Relaxed structures from a DFT study of these cases:
- a 2-atom Sn cluster on TiN(111), with a full layer of O in the places of the next N
- a single Sn adatom on TiN(111), with a full layer of O in the places of the next N
- a 3-atom Sn cluster on TiN(111), with a full layer of O in the places of the next N
- a 4-atom Sn cluster on TiN(111), with a full layer of O in the places of the next N

They can include metastable forms and reference structures, such as a clean host or a free molecule. Learned potentials proposed many of the starting structures, and made any amorphous part.

A slab (N36O24Sn3Ti48, net moment 0.8 μB), relaxed in PBEsol with the first 48 atoms held:
111
Lattice="10.3475 0 0 -5.1737 8.9612 0 0 0 27.7" pbc="T T F"
O 1.725 0 2
O 6.898 0 2
O -0.862 1.494 2
O 4.311 1.494 2
O 1.725 2.987 2
O 6.898 2.987 2
O -0.862 4.481 2
O 4.311 4.481 2
O -3.449 5.974 2
O 1.725 5.974 2
O -0.862 7.468 2
O 4.311 7.468 2
Ti 3.449 0 2.95
Ti 8.623 0 2.95
Ti 0.862 1.494 2.95
Ti 6.036 1.494 2.95
Ti -1.725 2.987 2.95
Ti 3.449 2.987 2.95
Ti 0.862 4.481 2.95
Ti 6.036 4.481 2.95
Ti -1.725 5.974 2.95
Ti 3.449 5.974 2.95
Ti -4.312 7.468 2.95
Ti 0.862 7.468 2.95
N 0 0 4.17
N 5.174 0 4.17
N 2.587 1.494 4.17
N 7.761 1.494 4.17
N 0 2.987 4.17
N 5.174 2.987 4.17
N -2.587 4.481 4.17
N 2.587 4.481 4.17
N 0 5.974 4.17
N 5.174 5.974 4.17
N -2.587 7.468 4.17
N 2.587 7.468 4.17
Ti 1.725 0 5.389
Ti 6.898 0 5.389
Ti -0.862 1.494 5.389
Ti 4.311 1.494 5.389
Ti 1.725 2.987 5.389
Ti 6.898 2.987 5.389
Ti -0.862 4.481 5.389
Ti 4.311 4.481 5.389
Ti -3.449 5.974 5.389
Ti 1.725 5.974 5.389
Ti -0.862 7.468 5.389
Ti 4.311 7.468 5.389
N 3.445 -0.001 6.599
N 8.625 0.001 6.602
N 0.861 1.492 6.602
N 6.034 1.492 6.596
N -1.724 2.986 6.598
N 3.445 2.986 6.6
N 0.865 4.481 6.596
N 6.033 4.479 6.594
N -1.722 5.976 6.594
N 3.452 5.977 6.599
N -4.313 7.47 6.599
N 0.865 7.471 6.6
Ti 5.167 0.008 7.814
Ti 2.588 1.49 7.817
Ti 7.752 1.495 7.812
Ti 0.003 2.996 7.812
Ti 5.173 2.983 7.802
Ti -2.591 4.488 7.799
Ti 2.584 4.49 7.814
Ti 0.005 5.973 7.802
Ti 5.182 5.976 7.81
Ti -2.593 7.462 7.81
Ti 2.589 7.465 7.817
Ti -5.171 8.956 7.832
N 6.905 0.015 9.037
N -0.855 1.481 9.039
N 4.321 1.502 9.033
N 1.709 2.988 9.037
N 6.9 2.97 9.018
N -0.848 4.471 9.018
N 4.301 4.481 9.01
N -3.458 5.99 9.009
N 1.713 5.97 9.034
N -0.858 7.477 9.01
N 4.321 7.471 9.047
N -3.457 8.955 9.047
Ti 6.046 4.476 10.118
Ti -1.725 5.964 10.118
Ti 3.444 0.03 10.206
Ti -1.703 2.95 10.205
Ti 3.417 2.976 10.201
Ti 3.425 5.994 10.206
Ti 0.888 7.49 10.201
Ti 8.624 -0.001 10.291
Ti 0.863 1.492 10.29
Ti 6.03 1.47 10.267
Ti 0.886 4.474 10.267
Ti -4.308 7.462 10.256
O 2.589 1.495 11.212
O 7.754 1.508 11.216
O -0.009 3 11.216
O -2.587 4.482 11.245
O 2.614 4.486 11.228
O 2.585 7.467 11.212
O -0.018 8.941 11.228
O -5.169 8.954 11.225
O 5.147 3.07 11.321
O 5.154 5.879 11.325
O -0.058 6.039 11.321
O -2.494 7.437 11.325
Sn 4.829 4.455 13.029
Sn -1.099 7.008 13.029
Sn -2.551 4.42 13.392

A slab (N36O24Sn3Ti48), relaxed in RPBE with the first 48 atoms held:
111
Lattice="10.3475 0 0 -5.1737 8.9612 0 0 0 27.7" pbc="T T F"
O 1.725 0 2
O 6.898 0 2
O -0.862 1.494 2
O 4.311 1.494 2
O 1.725 2.987 2
O 6.898 2.987 2
O -0.862 4.481 2
O 4.311 4.481 2
O -3.449 5.974 2
O 1.725 5.974 2
O -0.862 7.468 2
O 4.311 7.468 2
Ti 3.449 0 2.95
Ti 8.623 0 2.95
Ti 0.862 1.494 2.95
Ti 6.036 1.494 2.95
Ti -1.725 2.987 2.95
Ti 3.449 2.987 2.95
Ti 0.862 4.481 2.95
Ti 6.036 4.481 2.95
Ti -1.725 5.974 2.95
Ti 3.449 5.974 2.95
Ti -4.312 7.468 2.95
Ti 0.862 7.468 2.95
N 0 0 4.17
N 5.174 0 4.17
N 2.587 1.494 4.17
N 7.761 1.494 4.17
N 0 2.987 4.17
N 5.174 2.987 4.17
N -2.587 4.481 4.17
N 2.587 4.481 4.17
N 0 5.974 4.17
N 5.174 5.974 4.17
N -2.587 7.468 4.17
N 2.587 7.468 4.17
Ti 1.725 0 5.389
Ti 6.898 0 5.389
Ti -0.862 1.494 5.389
Ti 4.311 1.494 5.389
Ti 1.725 2.987 5.389
Ti 6.898 2.987 5.389
Ti -0.862 4.481 5.389
Ti 4.311 4.481 5.389
Ti -3.449 5.974 5.389
Ti 1.725 5.974 5.389
Ti -0.862 7.468 5.389
Ti 4.311 7.468 5.389
N 3.451 0 6.637
N 8.624 0 6.633
N 0.864 1.492 6.643
N 6.037 1.497 6.642
N -1.726 2.99 6.644
N 3.448 2.989 6.647
N 0.86 4.476 6.644
N 6.034 4.485 6.644
N -1.726 5.972 6.647
N 3.448 5.971 6.644
N -4.31 7.469 6.643
N 0.864 7.465 6.641
Ti 5.171 0 7.867
Ti 10.333 0 7.878
Ti 2.592 1.486 7.883
Ti 7.77 1.489 7.869
Ti -0.003 2.979 7.889
Ti 5.183 2.986 7.88
Ti 2.577 4.487 7.892
Ti 7.751 4.474 7.892
Ti 0.009 5.975 7.881
Ti 5.171 5.982 7.89
Ti -2.582 7.475 7.884
Ti 2.596 7.472 7.87
N 1.734 0 9.131
N 6.896 0 9.104
N -0.861 1.509 9.124
N 4.3 1.494 9.134
N 1.728 2.998 9.141
N 6.901 2.994 9.14
N -0.863 4.476 9.148
N 4.31 4.485 9.149
N 1.728 5.968 9.14
N 6.901 5.963 9.141
N -0.874 7.468 9.134
N 4.312 7.453 9.124
Ti 8.643 0 10.264
Ti 0.879 1.505 10.328
Ti 6.015 1.511 10.314
Ti -4.295 7.457 10.328
Ti 0.84 7.451 10.314
Ti 3.472 0 10.428
Ti -1.725 2.987 10.387
Ti 3.44 2.99 10.406
Ti 0.847 4.469 10.439
Ti 6.021 4.495 10.439
Ti -1.734 5.973 10.403
Ti 3.448 5.976 10.386
O 5.21 0 11.391
O 2.589 1.484 11.374
O -0.001 2.978 11.377
O 5.176 2.986 11.365
O 2.579 4.488 11.376
O 7.753 4.472 11.376
O 0.002 5.975 11.365
O 5.173 5.984 11.377
O -2.585 7.478 11.375
O 0.005 0 11.479
O 7.73 1.397 11.476
O 2.556 7.565 11.476
Sn 7.389 0.001 13.234
Sn 0.386 0.001 13.713
Sn 8.654 0.001 15.713

A slab (N36O24Sn3Ti48), relaxed in PBEsol with the first 48 atoms held:
111
Lattice="10.3475 0 0 -5.1737 8.9612 0 0 0 27.7" pbc="T T F"
O 1.725 0 2
O 6.898 0 2
O -0.862 1.494 2
O 4.311 1.494 2
O 1.725 2.987 2
O 6.898 2.987 2
O -0.862 4.481 2
O 4.311 4.481 2
O -3.449 5.974 2
O 1.725 5.974 2
O -0.862 7.468 2
O 4.311 7.468 2
Ti 3.449 0 2.95
Ti 8.623 0 2.95
Ti 0.862 1.494 2.95
Ti 6.036 1.494 2.95
Ti -1.725 2.987 2.95
Ti 3.449 2.987 2.95
Ti 0.862 4.481 2.95
Ti 6.036 4.481 2.95
Ti -1.725 5.974 2.95
Ti 3.449 5.974 2.95
Ti -4.312 7.468 2.95
Ti 0.862 7.468 2.95
N 0 0 4.17
N 5.174 0 4.17
N 2.587 1.494 4.17
N 7.761 1.494 4.17
N 0 2.987 4.17
N 5.174 2.987 4.17
N -2.587 4.481 4.17
N 2.587 4.481 4.17
N 0 5.974 4.17
N 5.174 5.974 4.17
N -2.587 7.468 4.17
N 2.587 7.468 4.17
Ti 1.725 0 5.389
Ti 6.898 0 5.389
Ti -0.862 1.494 5.389
Ti 4.311 1.494 5.389
Ti 1.725 2.987 5.389
Ti 6.898 2.987 5.389
Ti -0.862 4.481 5.389
Ti 4.311 4.481 5.389
Ti -3.449 5.974 5.389
Ti 1.725 5.974 5.389
Ti -0.862 7.468 5.389
Ti 4.311 7.468 5.389
N 3.451 0 6.593
N 8.623 0 6.589
N 0.865 1.493 6.597
N 6.037 1.496 6.596
N -1.726 2.991 6.598
N 3.448 2.99 6.601
N 0.86 4.477 6.598
N 6.034 4.485 6.598
N -1.726 5.972 6.601
N 3.448 5.971 6.598
N -4.309 7.469 6.597
N 0.863 7.465 6.596
Ti 5.171 0 7.794
Ti 10.336 0 7.802
Ti 2.592 1.486 7.807
Ti 7.769 1.492 7.795
Ti -0.004 2.981 7.81
Ti 5.18 2.987 7.804
Ti 2.579 4.487 7.815
Ti 7.752 4.474 7.815
Ti 0.007 5.974 7.805
Ti 5.17 5.981 7.811
Ti -2.582 7.475 7.808
Ti 2.595 7.47 7.796
N 1.736 0 9.024
N 6.894 0 8.997
N -0.861 1.512 9.014
N 4.298 1.494 9.028
N 1.729 2.998 9.032
N 6.902 2.993 9.033
N -0.865 4.475 9.041
N 4.309 4.486 9.041
N 1.728 5.968 9.033
N 6.902 5.963 9.032
N 4.313 7.449 9.014
N -0.876 7.468 9.028
Ti 8.644 0 10.117
Ti 0.881 1.511 10.191
Ti 6.01 1.512 10.18
Ti 3.451 5.973 10.25
Ti 0.835 7.45 10.181
Ti -4.293 7.451 10.191
Ti 3.471 0 10.29
Ti -1.722 2.99 10.251
Ti 3.441 2.989 10.272
Ti 0.848 4.471 10.295
Ti 6.022 4.492 10.295
Ti -1.733 5.974 10.269
O 5.221 0 11.231
O 2.584 1.483 11.21
O 0 2.977 11.208
O 5.175 2.986 11.197
O 2.58 4.487 11.206
O 7.753 4.473 11.206
O 0.002 5.975 11.198
O 5.174 5.984 11.208
O -2.59 7.479 11.21
O 10.344 0 11.292
O 7.731 1.394 11.302
O 2.557 7.567 11.302
Sn 7.404 0 12.987
Sn 0.356 0.001 13.44
Sn 8.682 0.001 15.39

A slab (N36O24Sn4Ti48), relaxed in r2SCAN+rVV10 with the first 48 atoms held:
112
Lattice="10.3475 0 0 -5.1737 8.9612 0 0 0 27.7" pbc="T T F"
O 1.725 0 2
O 6.898 0 2
O -0.862 1.494 2
O 4.311 1.494 2
O 1.725 2.987 2
O 6.898 2.987 2
O -0.862 4.481 2
O 4.311 4.481 2
O -3.449 5.974 2
O 1.725 5.974 2
O -0.862 7.468 2
O 4.311 7.468 2
Ti 3.449 0 2.95
Ti 8.623 0 2.95
Ti 0.862 1.494 2.95
Ti 6.036 1.494 2.95
Ti -1.725 2.987 2.95
Ti 3.449 2.987 2.95
Ti 0.862 4.481 2.95
Ti 6.036 4.481 2.95
Ti -1.725 5.974 2.95
Ti 3.449 5.974 2.95
Ti -4.312 7.468 2.95
Ti 0.862 7.468 2.95
N 0 0 4.17
N 5.174 0 4.17
N 2.587 1.494 4.17
N 7.761 1.494 4.17
N 0 2.987 4.17
N 5.174 2.987 4.17
N -2.587 4.481 4.17
N 2.587 4.481 4.17
N 0 5.974 4.17
N 5.174 5.974 4.17
N -2.587 7.468 4.17
N 2.587 7.468 4.17
Ti 1.725 0 5.389
Ti 6.898 0 5.389
Ti -0.862 1.494 5.389
Ti 4.311 1.494 5.389
Ti 1.725 2.987 5.389
Ti 6.898 2.987 5.389
Ti -0.862 4.481 5.389
Ti 4.311 4.481 5.389
Ti -3.449 5.974 5.389
Ti 1.725 5.974 5.389
Ti -0.862 7.468 5.389
Ti 4.311 7.468 5.389
N 8.622 0.005 6.61
N 0.863 1.496 6.611
N 6.032 1.491 6.611
N -1.722 2.99 6.611
N 3.449 2.982 6.611
N 0.867 4.483 6.61
N 6.034 4.476 6.608
N -1.722 5.973 6.611
N 3.451 5.978 6.612
N 0.864 7.469 6.611
N 6.034 7.469 6.611
N -1.728 8.956 6.609
Ti -0.002 0.002 7.831
Ti 2.59 1.481 7.834
Ti 7.753 1.504 7.822
Ti 0.003 2.996 7.826
Ti 5.175 2.989 7.834
Ti 2.599 4.479 7.822
Ti 7.749 4.486 7.826
Ti 0.002 5.973 7.831
Ti 5.184 5.967 7.826
Ti -2.593 7.457 7.827
Ti 2.593 7.475 7.826
Ti -0.012 8.958 7.834
N 1.726 0.008 9.063
N 4.315 1.499 9.063
N 9.49 1.483 9.065
N 1.716 2.988 9.067
N 6.899 2.985 9.056
N -0.855 4.478 9.059
N 4.309 4.481 9.057
N -3.449 5.976 9.055
N 1.713 5.973 9.065
N -0.856 7.473 9.064
N 4.305 7.472 9.059
N 1.73 8.954 9.067
Ti 8.633 2.962 10.247
Ti 6.036 4.481 10.214
Ti -1.705 5.976 10.223
Ti 3.422 5.971 10.247
Ti -4.319 7.486 10.223
Ti 3.463 0.024 10.269
Ti 8.62 0.007 10.335
Ti 0.867 1.493 10.328
Ti 6.043 1.47 10.259
Ti 3.425 2.981 10.259
Ti 0.87 4.481 10.336
Ti 0.859 7.471 10.328
O 10.346 -0.001 11.25
O 7.757 1.503 11.244
O -0.002 2.996 11.244
O 2.596 4.482 11.244
O 0 5.972 11.25
O 2.595 7.47 11.244
O 2.585 1.489 11.253
O 5.178 2.995 11.347
O -2.581 4.479 11.313
O 5.169 5.978 11.313
O -2.597 7.45 11.339
O -0.003 8.957 11.253
Sn -2.503 4.423 13.508
Sn 5.082 6.018 13.508
Sn -2.612 7.424 13.544
Sn 5.192 3.018 13.551

A slab (N36O24Sn4Ti48), relaxed in r2SCAN+rVV10 with the first 48 atoms held:
112
Lattice="10.3475 0 0 -5.1737 8.9612 0 0 0 27.7" pbc="T T F"
O 1.725 0 2
O 6.898 0 2
O -0.862 1.494 2
O 4.311 1.494 2
O 1.725 2.987 2
O 6.898 2.987 2
O -0.862 4.481 2
O 4.311 4.481 2
O -3.449 5.974 2
O 1.725 5.974 2
O -0.862 7.468 2
O 4.311 7.468 2
Ti 3.449 0 2.95
Ti 8.623 0 2.95
Ti 0.862 1.494 2.95
Ti 6.036 1.494 2.95
Ti -1.725 2.987 2.95
Ti 3.449 2.987 2.95
Ti 0.862 4.481 2.95
Ti 6.036 4.481 2.95
Ti -1.725 5.974 2.95
Ti 3.449 5.974 2.95
Ti -4.312 7.468 2.95
Ti 0.862 7.468 2.95
N 0 0 4.17
N 5.174 0 4.17
N 2.587 1.494 4.17
N 7.761 1.494 4.17
N 0 2.987 4.17
N 5.174 2.987 4.17
N -2.587 4.481 4.17
N 2.587 4.481 4.17
N 0 5.974 4.17
N 5.174 5.974 4.17
N -2.587 7.468 4.17
N 2.587 7.468 4.17
Ti 1.725 0 5.389
Ti 6.898 0 5.389
Ti -0.862 1.494 5.389
Ti 4.311 1.494 5.389
Ti 1.725 2.987 5.389
Ti 6.898 2.987 5.389
Ti -0.862 4.481 5.389
Ti 4.311 4.481 5.389
Ti -3.449 5.974 5.389
Ti 1.725 5.974 5.389
Ti -0.862 7.468 5.389
Ti 4.311 7.468 5.389
N 8.625 0.003 6.61
N 0.868 1.493 6.608
N 6.036 1.493 6.603
N -1.723 2.983 6.609
N 3.45 2.99 6.61
N 0.862 4.48 6.61
N 6.032 4.48 6.609
N -1.728 5.968 6.608
N 3.446 5.979 6.608
N -4.312 7.467 6.61
N 0.858 7.467 6.61
N -1.723 8.957 6.61
Ti 0.003 0.006 7.823
Ti 5.18 0.011 7.829
Ti 2.596 1.492 7.825
Ti 7.747 1.493 7.828
Ti 0.003 2.979 7.823
Ti 5.18 2.975 7.828
Ti 2.59 4.486 7.823
Ti 7.755 4.47 7.823
Ti -0.009 5.973 7.823
Ti 5.165 5.972 7.822
Ti -2.584 7.459 7.823
Ti 2.581 7.475 7.824
N 6.899 -0.001 9.052
N -0.857 1.493 9.059
N 4.311 1.493 9.053
N 1.712 2.987 9.062
N 6.898 2.987 9.053
N -0.856 4.49 9.061
N 4.309 4.485 9.058
N -3.444 5.984 9.061
N 1.73 5.963 9.062
N -0.865 7.462 9.057
N 4.318 7.457 9.062
N -3.462 8.96 9.062
Ti 3.426 0.005 10.234
Ti 6.036 1.493 10.216
Ti -1.717 3.009 10.236
Ti 3.427 2.982 10.235
Ti 6.052 4.498 10.236
Ti 0.878 7.45 10.233
Ti 3.455 8.94 10.236
Ti 0.872 1.494 10.331
Ti 0.863 4.481 10.325
Ti -1.729 5.967 10.328
Ti 3.445 5.983 10.33
Ti -4.312 7.469 10.325
O -0.003 0.008 11.248
O -0.003 2.978 11.248
O 2.595 4.482 11.248
O 7.756 4.473 11.246
O -0.006 5.98 11.247
O 5.168 5.967 11.248
O -2.579 7.465 11.247
O 5.174 0 11.343
O 2.597 1.493 11.251
O 7.756 1.494 11.346
O 5.175 2.984 11.346
O 2.581 7.476 11.25
Sn 8.211 1.488 13.475
Sn 4.93 3.372 13.473
Sn -0.237 8.549 13.466
Sn 6.022 1.475 15.269

A slab (N36O24Sn4Ti48), relaxed in RPBE with the first 48 atoms held:
112
Lattice="10.3475 0 0 -5.1737 8.9612 0 0 0 27.7" pbc="T T F"
O 1.725 0 2
O 6.898 0 2
O -0.862 1.494 2
O 4.311 1.494 2
O 1.725 2.987 2
O 6.898 2.987 2
O -0.862 4.481 2
O 4.311 4.481 2
O -3.449 5.974 2
O 1.725 5.974 2
O -0.862 7.468 2
O 4.311 7.468 2
Ti 3.449 0 2.95
Ti 8.623 0 2.95
Ti 0.862 1.494 2.95
Ti 6.036 1.494 2.95
Ti -1.725 2.987 2.95
Ti 3.449 2.987 2.95
Ti 0.862 4.481 2.95
Ti 6.036 4.481 2.95
Ti -1.725 5.974 2.95
Ti 3.449 5.974 2.95
Ti -4.312 7.468 2.95
Ti 0.862 7.468 2.95
N 0 0 4.17
N 5.174 0 4.17
N 2.587 1.494 4.17
N 7.761 1.494 4.17
N 0 2.987 4.17
N 5.174 2.987 4.17
N -2.587 4.481 4.17
N 2.587 4.481 4.17
N 0 5.974 4.17
N 5.174 5.974 4.17
N -2.587 7.468 4.17
N 2.587 7.468 4.17
Ti 1.725 0 5.389
Ti 6.898 0 5.389
Ti -0.862 1.494 5.389
Ti 4.311 1.494 5.389
Ti 1.725 2.987 5.389
Ti 6.898 2.987 5.389
Ti -0.862 4.481 5.389
Ti 4.311 4.481 5.389
Ti -3.449 5.974 5.389
Ti 1.725 5.974 5.389
Ti -0.862 7.468 5.389
Ti 4.311 7.468 5.389
N 8.622 0.006 6.641
N 0.862 1.496 6.643
N 6.031 1.492 6.643
N -1.724 2.992 6.644
N 3.45 2.982 6.643
N 0.867 4.483 6.642
N 6.034 4.477 6.641
N -1.724 5.973 6.643
N 3.452 5.977 6.644
N 0.864 7.469 6.643
N 6.034 7.468 6.643
N -1.728 8.955 6.641
Ti 10.346 0 7.885
Ti 2.59 1.482 7.886
Ti 7.753 1.505 7.876
Ti 0.002 2.996 7.878
Ti 5.175 2.99 7.889
Ti 2.6 4.48 7.876
Ti 7.749 4.487 7.884
Ti 0.001 5.973 7.885
Ti 5.185 5.967 7.884
Ti -2.593 7.457 7.882
Ti 2.594 7.474 7.878
Ti -0.011 8.959 7.886
N 1.725 0.006 9.136
N -0.859 1.486 9.135
N 4.314 1.497 9.134
N 1.717 2.988 9.137
N 6.898 2.987 9.133
N -0.856 4.479 9.133
N 4.311 4.48 9.133
N -3.449 5.974 9.135
N 1.716 5.973 9.135
N -0.857 7.471 9.136
N 4.307 7.472 9.133
N 1.729 8.955 9.137
Ti 8.63 2.968 10.34
Ti 6.036 4.48 10.324
Ti -1.71 5.975 10.325
Ti 3.429 5.971 10.34
Ti -4.318 7.481 10.325
Ti 3.46 0.019 10.359
Ti 8.619 0.007 10.421
Ti 0.867 1.492 10.415
Ti 6.041 1.473 10.351
Ti 3.429 2.982 10.351
Ti 0.87 4.481 10.421
Ti 0.859 7.471 10.415
O 10.344 0.003 11.372
O 2.584 1.49 11.374
O 7.759 1.499 11.367
O 0 2.994 11.368
O 2.592 4.482 11.367
O 0.004 5.973 11.372
O 2.592 7.471 11.368
O -0.002 8.957 11.374
O 5.174 2.988 11.486
O -2.577 4.475 11.457
O 5.164 5.98 11.457
O -2.593 7.458 11.48
Sn -2.48 4.402 13.736
Sn 5.051 6.028 13.735
Sn 5.171 2.984 13.765
Sn -2.599 7.447 13.761

A slab (N36O24Sn4Ti48), relaxed in PBEsol with the first 48 atoms held:
112
Lattice="10.3475 0 0 -5.1737 8.9612 0 0 0 27.7" pbc="T T F"
O 1.725 0 2
O 6.898 0 2
O -0.862 1.494 2
O 4.311 1.494 2
O 1.725 2.987 2
O 6.898 2.987 2
O -0.862 4.481 2
O 4.311 4.481 2
O -3.449 5.974 2
O 1.725 5.974 2
O -0.862 7.468 2
O 4.311 7.468 2
Ti 3.449 0 2.95
Ti 8.623 0 2.95
Ti 0.862 1.494 2.95
Ti 6.036 1.494 2.95
Ti -1.725 2.987 2.95
Ti 3.449 2.987 2.95
Ti 0.862 4.481 2.95
Ti 6.036 4.481 2.95
Ti -1.725 5.974 2.95
Ti 3.449 5.974 2.95
Ti -4.312 7.468 2.95
Ti 0.862 7.468 2.95
N 0 0 4.17
N 5.174 0 4.17
N 2.587 1.494 4.17
N 7.761 1.494 4.17
N 0 2.987 4.17
N 5.174 2.987 4.17
N -2.587 4.481 4.17
N 2.587 4.481 4.17
N 0 5.974 4.17
N 5.174 5.974 4.17
N -2.587 7.468 4.17
N 2.587 7.468 4.17
Ti 1.725 0 5.389
Ti 6.898 0 5.389
Ti -0.862 1.494 5.389
Ti 4.311 1.494 5.389
Ti 1.725 2.987 5.389
Ti 6.898 2.987 5.389
Ti -0.862 4.481 5.389
Ti 4.311 4.481 5.389
Ti -3.449 5.974 5.389
Ti 1.725 5.974 5.389
Ti -0.862 7.468 5.389
Ti 4.311 7.468 5.389
N 8.623 0.005 6.597
N 0.863 1.495 6.597
N 6.032 1.492 6.598
N -1.723 2.991 6.598
N 3.45 2.983 6.598
N 0.866 4.483 6.597
N 6.034 4.477 6.596
N -1.724 5.973 6.598
N 3.452 5.977 6.598
N 0.864 7.469 6.597
N 6.034 7.468 6.598
N -1.728 8.956 6.597
Ti -0.001 0.002 7.809
Ti 2.589 1.483 7.812
Ti 7.754 1.503 7.801
Ti 0.002 2.995 7.804
Ti 5.174 2.988 7.816
Ti 2.599 4.48 7.801
Ti 7.751 4.484 7.807
Ti 0.002 5.974 7.809
Ti 5.182 5.968 7.807
Ti -2.592 7.458 7.809
Ti 2.592 7.474 7.804
Ti -0.01 8.958 7.812
N 1.725 0.008 9.03
N -0.858 1.484 9.029
N 4.314 1.497 9.029
N 1.717 2.988 9.031
N 6.899 2.985 9.025
N -0.855 4.478 9.025
N 4.309 4.48 9.025
N -3.449 5.975 9.023
N 1.714 5.973 9.03
N -0.856 7.472 9.03
N 4.306 7.473 9.025
N 1.729 8.955 9.031
Ti 3.465 0.028 10.224
Ti 6.045 1.466 10.215
Ti 3.42 2.981 10.216
Ti 8.635 2.958 10.205
Ti 6.036 4.48 10.175
Ti -1.701 5.976 10.184
Ti 3.418 5.971 10.205
Ti -4.322 7.489 10.184
Ti 8.62 0.005 10.283
Ti 0.867 1.492 10.278
Ti 0.868 4.481 10.283
Ti 0.859 7.471 10.278
O 2.586 1.49 11.212
O 7.758 1.501 11.203
O -0.003 2.994 11.202
O 2.595 4.482 11.203
O -0.001 5.972 11.208
O 2.594 7.469 11.202
O -0.002 8.958 11.212
O 5.172 8.959 11.208
O 5.178 2.995 11.308
O -2.581 4.479 11.273
O 5.169 5.979 11.273
O -2.597 7.45 11.3
Sn 5.195 3.022 13.502
Sn -2.504 4.42 13.462
Sn 5.081 6.015 13.462
Sn -2.618 7.413 13.497

A slab (N36O24Sn4Ti48), relaxed in RPBE with the first 48 atoms held:
112
Lattice="10.3475 0 0 -5.1737 8.9612 0 0 0 27.7" pbc="T T F"
O 1.725 0 2
O 6.898 0 2
O -0.862 1.494 2
O 4.311 1.494 2
O 1.725 2.987 2
O 6.898 2.987 2
O -0.862 4.481 2
O 4.311 4.481 2
O -3.449 5.974 2
O 1.725 5.974 2
O -0.862 7.468 2
O 4.311 7.468 2
Ti 3.449 0 2.95
Ti 8.623 0 2.95
Ti 0.862 1.494 2.95
Ti 6.036 1.494 2.95
Ti -1.725 2.987 2.95
Ti 3.449 2.987 2.95
Ti 0.862 4.481 2.95
Ti 6.036 4.481 2.95
Ti -1.725 5.974 2.95
Ti 3.449 5.974 2.95
Ti -4.312 7.468 2.95
Ti 0.862 7.468 2.95
N 0 0 4.17
N 5.174 0 4.17
N 2.587 1.494 4.17
N 7.761 1.494 4.17
N 0 2.987 4.17
N 5.174 2.987 4.17
N -2.587 4.481 4.17
N 2.587 4.481 4.17
N 0 5.974 4.17
N 5.174 5.974 4.17
N -2.587 7.468 4.17
N 2.587 7.468 4.17
Ti 1.725 0 5.389
Ti 6.898 0 5.389
Ti -0.862 1.494 5.389
Ti 4.311 1.494 5.389
Ti 1.725 2.987 5.389
Ti 6.898 2.987 5.389
Ti -0.862 4.481 5.389
Ti 4.311 4.481 5.389
Ti -3.449 5.974 5.389
Ti 1.725 5.974 5.389
Ti -0.862 7.468 5.389
Ti 4.311 7.468 5.389
N 8.624 0.004 6.644
N 0.869 1.494 6.641
N 6.036 1.494 6.639
N 3.452 2.99 6.644
N 8.624 2.984 6.644
N 0.862 4.481 6.643
N 6.032 4.48 6.644
N -1.728 5.969 6.641
N 3.446 5.98 6.641
N -4.311 7.468 6.643
N 0.859 7.469 6.644
N -1.722 8.959 6.644
Ti 0.002 0.007 7.879
Ti 5.18 0.011 7.888
Ti 2.597 1.493 7.881
Ti 7.748 1.493 7.888
Ti 0.002 2.98 7.879
Ti 5.18 2.976 7.888
Ti 2.592 4.486 7.879
Ti 7.756 4.472 7.881
Ti -0.007 5.976 7.879
Ti 5.167 5.972 7.879
Ti -2.582 7.462 7.879
Ti 2.582 7.476 7.881
N 6.898 0.001 9.132
N -0.857 1.494 9.133
N 4.312 1.494 9.132
N 1.715 2.989 9.135
N 6.898 2.986 9.132
N -0.857 4.488 9.135
N 4.309 4.486 9.133
N -3.446 5.983 9.135
N 1.728 5.966 9.135
N -0.865 7.463 9.133
N 4.317 7.46 9.135
N -3.458 8.96 9.135
Ti 3.432 0.005 10.331
Ti 6.036 1.494 10.329
Ti -1.72 3.004 10.331
Ti 3.432 2.983 10.331
Ti 6.048 4.493 10.331
Ti 0.875 7.456 10.331
Ti 3.454 8.945 10.331
Ti 0.874 1.494 10.415
Ti 0.863 4.481 10.415
Ti -1.73 5.965 10.416
Ti 3.444 5.984 10.416
Ti -4.311 7.468 10.415
O -0.001 0.006 11.373
O 2.59 1.494 11.373
O -0.001 2.981 11.373
O 2.593 4.483 11.373
O 7.759 4.477 11.373
O -0.005 5.978 11.373
O 5.169 5.97 11.373
O -2.581 7.465 11.373
O 2.585 7.471 11.373
O 7.765 1.494 11.489
O 5.172 2.991 11.489
O -0.002 8.958 11.489
Sn 8.242 1.496 13.692
Sn 4.935 3.402 13.694
Sn -0.237 8.548 13.694
Sn 6.039 1.495 15.568
